According to r2SCAN, orthorhombic Mn₃AlB₄ [#47] has a shear modulus of 142 GPa and a Young's modulus of 326 GPa.
According to PBEsol, Nb2Ni3Si [P63/mmc] has a shear modulus of 113 GPa and a Young's modulus of 291 GPa.
At the r2SCAN level, tetragonal Cu₅O [#139] shows a shear modulus of 33 GPa and a Young's modulus of 87 GPa.
At the PBEsol level, hexagonal Pt₆Ga₅Sn [#189] shows a shear modulus of 39 GPa and a Young's modulus of 109 GPa.
At the r2SCAN level, Mg3Zn16AlO(OH)20F19 [P1] shows a shear modulus of 46 GPa and a Young's modulus of 121 GPa.
According to r2SCAN, Y6Ni23 [R3m] has a shear modulus of 62 GPa and a Young's modulus of 163 GPa.
At the r2SCAN+rVV10 level, trigonal Sr₂CaO₃ [#164] shows a shear modulus of 66 GPa and a Young's modulus of 163 GPa.
According to r2SCAN, monoclinic MgWO₄·H₂O [#15] has a shear modulus of 23 GPa and a Young's modulus of 57 GPa.
At the r2SCAN+U+rVV10 level, Mn2ZrF8·6H2O [C2/c] shows a shear modulus of 17 GPa and a Young's modulus of 46 GPa.
According to r2SCAN, PbMg16Hf15N32 [P-4m2] has a shear modulus of 150 GPa and a Young's modulus of 361 GPa.
According to r2SCAN+rVV10, LiB22N22 [P-1] has a shear modulus of 96 GPa and a Young's modulus of 235 GPa.
According to PBEsol, orthorhombic Mo₂RePt₃ [#51] has a shear modulus of 153 GPa and a Young's modulus of 396 GPa.
According to r2SCAN+rVV10, tetragonal RhCuGa₂ [#93] has a shear modulus of 65 GPa and a Young's modulus of 172 GPa.
According to r2SCAN, CaCoPt4AuSn [P4/mmm] has a shear modulus of 60 GPa and a Young's modulus of 158 GPa.
At the r2SCAN level, Nb8Si11As5 [Amm2] shows a shear modulus of 104 GPa and a Young's modulus of 258 GPa.
According to r2SCAN, olivine-type Ca₂GeO₄ has a shear modulus of 48 GPa and a Young's modulus of 123 GPa.
According to r2SCAN, tetragonal LaIr₂Al₉ [#141] has a shear modulus of 61 GPa and a Young's modulus of 156 GPa.
According to r2SCAN, tetragonal Mg₅TeSe₄ [#139] has a shear modulus of 43 GPa and a Young's modulus of 104 GPa.
At the r2SCAN level, monoclinic Nb₃VWReB₄ [#6] shows a shear modulus of 204 GPa and a Young's modulus of 497 GPa.
At the r2SCAN+rVV10 level, triclinic RbSeS [#2] shows a shear modulus of 6 GPa and a Young's modulus of 16 GPa.
At the r2SCAN+rVV10 level, monoclinic LiBi₃O₃SICl [#11] shows a shear modulus of 19 GPa and a Young's modulus of 49 GPa.
According to r2SCAN, monoclinic AcAsS [#12] has a shear modulus of 39 GPa and a Young's modulus of 99 GPa.
According to r2SCAN+U, triclinic Al₃TiO₆ [#1] has a shear modulus of 126 GPa and a Young's modulus of 321 GPa.
According to r2SCAN, Ta3BeB5 [P-62m] has a shear modulus of 241 GPa and a Young's modulus of 568 GPa.
At the r2SCAN level, orthorhombic Li₂CaTiO₄ [#62] shows a shear modulus of 32 GPa and a Young's modulus of 82 GPa.
At the r2SCAN level, trigonal BiInTeO₆ [#149] shows a shear modulus of 55 GPa and a Young's modulus of 145 GPa.
At the r2SCAN level, triclinic Sr₄La₂Bi₂Mg₃NiTa₄O₂₄ [#2] shows a shear modulus of 73 GPa and a Young's modulus of 185 GPa.
According to r2SCAN, Ni3Ge2 [P63/mcm] has a shear modulus of 63 GPa and a Young's modulus of 168 GPa.
At the r2SCAN level, orthorhombic YScAl [#62] shows a shear modulus of 37 GPa and a Young's modulus of 92 GPa.
At the r2SCAN level, tetragonal TaSiAs [#129] shows a shear modulus of 106 GPa and a Young's modulus of 260 GPa.
At the r2SCAN+rVV10 level, orthorhombic Ca₅In₂Sb₆ [#55] shows a shear modulus of 24 GPa and a Young's modulus of 61 GPa. As measured, it has a shear modulus of 21.9 GPa (speed of sound).
According to r2SCAN, tetragonal Ba₃Pb₂O₇ [#136] has a shear modulus of 38 GPa and a Young's modulus of 101 GPa.